Ba3CaRu2O9 [P-3m1], neutral Ru vacancy (V(Ru)), calculated in a cell of 30 atoms; PBEsol; avg. 1NN radial relaxation around the defect (+ outward, − inward) 0.165 angstrom; maximum host-atom displacement 0.341 angstrom